methylated amorphous SiO2 (a model of SiOCH), with 2.8 Si-CH3 and 1.4 OH per nm², tetrakis(ethylmethylamido)hafnium adsorbed, 1.45 nm² cell | transition-state theory on HSE06-D3(BJ)//r2SCAN+rVV10 (remark: not checked against measurements; one patch of a glass that a learned potential made; the slab may have a lower form) | Arrhenius activation energy of molecular desorption (250 °C): 1.10 eV | log10 of the rate constant of molecular desorption in s⁻¹ (150 °C): 7.3 | log10 of the rate constant of molecular desorption in s⁻¹ (250 °C): 9.8 | log10 of the rate constant of molecular desorption in s⁻¹ (350 °C): 11.5 | log10 of the rate constant of molecular desorption in s⁻¹ (450 °C): 12.7
Br/NiSi(010) (coverage 0.9 atoms nm⁻², clean starting surface, Pnma cell with b shortest), simulation cell with a 1.13 nm² cross-section parallel to the surface | RPBE//r2SCAN+rVV10 (remark: the starting surface has a lower form) | work function: 4.71 eV | change in work function from the unmodified surface: 0.17 eV
gas-phase reaction POCl3 → PCl3 + O | a collision-limit estimate on ωB97M-V//PBE0-D3(BJ) (remark: not checked against measurements) | log10 of an upper bound on the high-pressure rate constant in s⁻¹ (200 °C): -38.0 | log10 of an upper bound on the high-pressure rate constant in s⁻¹ (300 °C): -28.3 | log10 of an upper bound on the high-pressure rate constant in s⁻¹ (400 °C): -21.5
Hf0.5Zr0.5O2 (Pca2₁) doped with Ce at 18.8% of the cation sublattice, cell and ions relaxed to zero stress, single Hf13Zr13Ce6O64 SQS cell, single-domain state, 1 along the long axis, 3 along P measured from the fluorite phase | DFT (LDA) (remark: not checked against measurements) | elastic constant C11: 370 GPa | elastic constant C22: 403 GPa | elastic constant C33: 393 GPa | elastic constant C23: 153 GPa | elastic constant C13: 140 GPa | elastic constant C12: 164 GPa
A15 V3Ir [Pm-3n], r2SCAN-relaxed structure | HSE06 + Boltzmann transport with a constant mean free path (remark: the same calculation in r2SCAN missed its lab check; the mean Hall coefficient's sign depends on the scattering that is assumed) | ordinary weak-field Hall coefficient at 295 K (negative if electron-like): -1.16 ×10⁻¹⁰ m³/C
oxygen vacancy with 2 incorporated fluorine atoms near the interface of amorphous Al2O3 on amorphous InGaZnO4, 0.6 Å into the a-Al2O3 from interface 1 | hybrid DFT (HSE06) (remark: one site in one model; includes a wider rearrangement of the stack; not checked against measurements) | binding energy (positive if bound) relative to 2 free F atoms (charge 0 before and after): 11.99 eV
unpassivated Ir(111) surface, reaction MoO2Cl* → MoO2* + Cl* (further dissociation; following MoO2Cl2 → MoO2Cl* + Cl*; the grafted Mo is bonded to three Ir of the surface), cell cross-section 1.02 nm² parallel to the surface | r2SCAN+rVV10 (remark: not checked against measurements) | activation barrier: 0.69 eV | reverse barrier: 0.23 eV
polar orthorhombic (Pca21) Hf0.5Zr0.5O2 with Gd on 12.5% of the cation sites and compensating vacancies on 3.12% of the O sites, (001) thin film under 0% epitaxial strain, equal biaxial, one Hf14Zr14Gd4O62 SQS supercell, single-domain, Cartesian 1 along the longest lattice vector of the polar cell, 3 along +P with fluorite as the zero of polarization | DFT (r2SCAN) (remark: not checked against measurements) | piezoelectric constant e33: -0.71 C/m² | piezoelectric constant e31: -0.48 C/m² | piezoelectric constant e32: -1.13 C/m² | piezoelectric constant e15: 0.11 C/m² | piezoelectric constant e24: 0.66 C/m²
regular Ga–O bond near the interface between amorphous InGa3Zn2O8 and amorphous HfO2 on top of it, 2.2 Å into the amorphous InGa3Zn2O8 from interface 1, total charge 0, reaction: Ga-O + HF → Ga-F + H-O | DFT (r2SCAN) (remark: one path at one site in one model; the bonds that change differ from those named; an end point may not be fully relaxed; more than one step, with one saddle converged; not checked against measurements) | energy of the transition state relative to the neutral site alone and HF in the gas: 0.50 eV
scandium–rhodium neutral-atom pair in isolation, for the lowest state found, signed by the polarity of the rhodium end | scalar-relativistic r2SCAN | dipole moment (0.25 Å apart): 1.89 D | dipole moment (0.3 Å apart): 1.98 D | dipole moment (0.35 Å apart): 0.28 D | dipole moment (0.4 Å apart): -3.03 D | dipole moment (0.45 Å apart): -4.57 D | dipole moment (0.5 Å apart): -4.73 D
bare TiN(100) surface, reaction [C5H8O2]H* + RuO4 → [C5H8O2]ORuO2(OH)* at a full inhibitor layer of pivalic acid (bound by tBuCOOH → C5H9O2* + ½ H2; 3.9 per nm²), cell footprint 1.78 nm² | optB88-vdW//r2SCAN+rVV10 (remark: not checked against measurements; the reference layer relaxed to a lower form) | reaction energy (from the separated reactants to the adsorbed products): -0.93 eV
substitutional defect Ga_Sn in an unsupported 1T-SnSe2 sheet one monolayer thick | rev-vdW-DF2 (remark: a carrier spreads over the cell; one charge is never the lowest in HSE06 (negative U); such values missed their lab check) | transition level above valence band (0/-1): 0.36 eV | transition level below conduction band (0/-1): 0.35 eV | transition level relative to the vacuum level (0/-1): -5.81 eV
O-site N dopant in amorphous InGaZnO (In/Ga/Zn = 4/2/3), O site coordinated by one Ga (1.82 Å), two Zn (1.97, 2.02 Å) and one In (2.26 Å) in the pristine host | DD-PBE0 (remark: a learned potential made the glass; not checked against measurements, and a related check on crystals missed; a single hole may be bound too weakly; one site in one model) | effective correlation energy U: -0.20 eV
beta-Si3N4 [P63/m], Mn on Si's site, charge -1, spin 2, about Cs symmetry, nucleus: N with 2 Si at 1.69 to 1.70 Å and 1 Mn at 1.85 Å, 1.85 Å from the atom with the most spin | hybrid DFT (HSE06) | net p spin on the atom (in its PAW sphere): -0.036 electrons
2H-WS2 [P63/mmc], Cl on S's site, 2H polytype, at the measured lattice, charge +1, atom: W with 5 S at 2.39 to 2.40 Å and 1 Cl at 2.47 Å, 2.5 Å from the defect | HSE06 ΔSCF on r2SCAN geometries (remark: such values missed their lab check, which had only other elements) | core-level W 4f binding-energy shift (relative to the perfect crystal): 0.70 eV
the gas-phase reaction Mo(MeCp)(CO)(NO) + SiH3OH → MoH(OSiH3)(MeCp)(CO)(NO), second reactant: a molecular model of a lone silanol, in its smallest model; surface modeled: silica | r2SCAN-D4//ωB97X-D3(BJ) (remark: not checked against measurements) | reaction enthalpy at 298 K: -120.9 kJ/mol
amorphous gallium zinc oxide with an atomic Ga:Zn ratio of 1:2, O atom (bonded to 2 Ga and 2 Zn; to 1 Ga and 2 Zn without the defect; 2.44 Å from the defect) at interstitial H (charge -1; as H on metal; nearest metals Ga at 1.6 Å, Zn at 1.8 Å, Zn at 2.8 Å, Ga at 2.9 Å and Ga at 2.9 Å) | DFT (r2SCAN) (remark: not checked against measurements; a learned potential made the glass; usually not the lowest form at this charge; without the cell's charged background, about 0.2 eV higher per unit of positive charge; with the core hole its sign may differ) | initial-state O 1s binding-energy shift (relative to its element's mean in the defect-free film): -0.47 eV | initial-state O 1s binding-energy shift (relative to the same atom without the defect): -0.13 eV
amorphous HfO2 with 6.7 OH/nm², reaction O-[C4H12NSi]* + HfCpCl3 → O-Hf(C5H5)Cl2* + [C4H12NSi]Cl (HfCpCl3 = trichloro(cyclopentadienyl)hafnium) at a full inhibitor layer of bis(dimethylamino)dimethylsilane (bound by SiMe2(NMe2)2 + H* → SiC4H12N* + C2H7N; 1.7 per nm²), less one molecule per cell,, cell footprint 1.19 nm² | r2SCAN+rVV10 (remark: one patch of a glass that a learned potential made) | reacting Si-Cl distance at the transition state: 2.27 Å | reacting Hf-O distance at the transition state: 1.96 Å | reacting Si-O distance at the transition state: 2.37 Å | reacting Hf-Cl distance at the transition state: 2.75 Å
the gas-phase reaction AlH3 + H2O → AlH2(OH) + H2 | PBE0-D3(BJ) | magnitude of the transition state's imaginary frequency: 1252 cm-1 | O-H distance in the transition state (breaking bond): 1.229 Å | Al-H distance in the transition state (breaking bond): 1.771 Å | H-H distance in the transition state (forming bond): 1.064 Å | Al-O distance in the transition state (forming bond): 1.872 Å
bare Ru(0001) slab, reaction HfCpCl3 → C5H4Cl3Hf* + H* (by C-H scission; HfCpCl3 = trichloro(cyclopentadienyl)hafnium) at a full inhibitor layer of butanethiol (bound by BuSH → C4H9S* + ½ H2; 5.7 per nm²), less one molecule per cell,, cell footprint 1.57 nm² | optB88-vdW//r2SCAN+rVV10 (remark: not checked against measurements) | reaction energy (from the separated reactants to the adsorbed products): 0.38 eV
SiH2F* → SiHF* + H* on the Mo/Si-terminated (110) surface of tetragonal MoSi2 | harmonic transition-state theory on RPBE//rev-vdW-DF2 | log10 of the forward rate constant in s⁻¹ (200 °C): 9.6 | log10 of the forward rate constant in s⁻¹ (300 °C): 10.2 | log10 of the forward rate constant in s⁻¹ (400 °C): 10.7 | log10 of the backward rate constant in s⁻¹ (300 °C, per site at unit coverages): 9.4
InGaZnO4 (amorphous, quench rate = 3 K/ps), O atom (neighbours Ga at 1.85 Å (which has 4 O), Ga at 1.96 Å (4 O), In at 2.17 Å (6 O); 2.79 Å from the defect) at an O vacancy (charge +1; the missing O was bonded to 1 Ga and 2 Zn; nearest metals Ga at 1.5 Å, Zn at 2.0 Å, Zn at 2.0 Å, Ga at 2.9 Å and Ga at 3.0 Å) | HSE06 on r2SCAN geometries (remark: not checked against measurements; a learned potential made the glass; this form is never the stable one in HSE06) | isotropic ¹⁷O hyperfine coupling: -35.2 MHz | principal ¹⁷O hyperfine value (smallest in size): -25.3 MHz | principal ¹⁷O hyperfine value (middle in size): -25.4 MHz | principal ¹⁷O hyperfine value (largest in size): -55.0 MHz
CuAl [C2/m], Cu vacancy, cell with β = 125° | r2SCAN + transition-state theory with r2SCAN vibrations (remark: this method missed its lab check on diffusion in compounds) | log10 of the defect's own diffusion coefficient in cm²/s at 300 °C (along a): -13.3
gas-phase reaction SiH3N(C(CH3)(NCH3))(CH3) → SiHN(C(CH3)(NCH3))(CH3) + H2 | ωB97M-V//PBE0-D3(BJ) (remark: not checked against measurements) | reaction enthalpy at 298 K: 115.7 kJ/mol
ZrO2 (Pca2₁) doped with Te at 3.12% of the cation sublattice, fully relaxed, single Zr31TeO64 SQS | DFT (PBEsol) (remark: not checked against measurements) | mean optical permittivity: 5.61
Ni [Fm-3m], solute Ag on the (111) surface, Ag adatom at an fcc hollow site on the terrace, unreconstructed vicinal (557) surface, A-type steps, terrace width 12.0 Å, one Ag per 7.3 Å of step length | DFT (PBEsol) | magnetic moment of Ag: 0.0 μB
amorphous Ga-Zn oxide (Ga:Zn = 1:5), Zn atom (with a share of the trapped electrons; neighbours O at 1.92 and 2.00 Å; nearest metal Ga at 2.34 Å; 4.21 Å from the defect) at an O vacancy holding one H (charge -1; as H on metal; the missing O was bonded to 2 Ga and 1 Zn; nearest metals Ga at 1.7 Å, Zn at 1.8 Å, Ga at 2.5 Å, Zn at 3.1 Å and Zn at 3.3 Å) | LAK ΔSCF on r2SCAN geometries (remark: not checked against measurements; a learned potential made the glass; metals trap two of the electrons, and in HSE06 such forms are almost never as stable as charge +1; without the cell's charged background, about 0.2 eV higher per unit of positive charge) | core-level Zn 2p binding-energy shift (relative to its element's mean in the defect-free film): 0.59 eV
P-doped silica glass (PSG, atomic P/Si = 1/8, Si32P4O74 supercell), one Ne atom, bottleneck geometry for a single cell: centre to nearest atom of the empty glass 2.25 Å, ring composition 6 Si and 6 O, shortest guest–glass separation Ne···O 2.46 Å | r2SCAN+rVV10 (remark: the glass is a bond-switching model; the top is approximate, as no saddle converged) | length of the hop over the barrier: 5.1 Å | largest net move of an atom of the glass in the hop over the barrier: 1.1 Å | barrier of that single hop from its shallower side (at coarser settings): 0.34 eV | barrier of that single hop from its deeper side (at coarser settings): 0.49 eV
amorphous Al2O3 with 7.2 OH per nm², reaction SiH4 → SiH3* + H*, 1.11 nm² cell, gas at 10 Pa | transition-state theory on HSE06-D3(BJ)//r2SCAN+rVV10 (remark: r2SCAN+rVV10 missed its lab check on sticking probabilities; includes a surface proton's move; one patch of a glass that a learned potential made; the product can fall back, so it assumes a further step that takes 1 s; the slab has a lower form; with estimated vibrations) | log10 of the net rate per site in s⁻¹, ignoring competing reactions (150 °C): -15.9 | log10 of the net rate per site in s⁻¹, ignoring competing reactions (250 °C): -15.5 | log10 of the net rate per site in s⁻¹, ignoring competing reactions (350 °C): -15.3 | log10 of the net rate per site in s⁻¹, ignoring competing reactions (450 °C): -15.1
reaction Co(cyclo[C(CHCH3)CHCHCHCH])(EtCp)* → Co(EtCp)* + cyclo[C(CHCH3)CHCHCHCH]* on Al/Co-terminated CoAl(110) | optB88-vdW//rev-vdW-DF2 (remark: this method puts whole depositions too far uphill) | reaction energy (each species adsorbed separately): -1.26 eV
amorphous indium zinc oxide with an atomic In:Zn ratio of 2:1, In atom (bonded to 5 O at 2.08 to 2.27 Å), pristine structure from quench run 2 | DFT (r2SCAN) (remark: such values missed their lab check, which had only other elements; a learned potential made the glass) | quadrupole coupling C_Q of ¹¹⁵In: 282 MHz | field-gradient asymmetry η: 0.85
nitrogen incorporated in place of oxygen in the amorphous Ga2O3 network, at the position of a host O atom formerly bound to Ga (1.86 Å), Ga (1.90 Å) and Ga (1.92 Å) | HISS (remark: a learned potential made the glass; not checked against measurements, and a related check on crystals missed; a single hole may be bound too weakly; one site in one model) | effective correlation energy U: -0.07 eV